r2SCANh gives orthorhombic Ba6HfZr3O14 (Amm2) (remark: doubtful: it includes the strain energy of another functional's geometry) an energy of mixing from Ba3Hf2O7 and Ba3Zr2O7 in the I4/mmm structure of 0.144 meV/atom.